Simulation summary

We ran SG4 on MgAu2SiS3Se [Cm, no. 8] and found that its cell volume per atom is 21.0 Å³ per atom.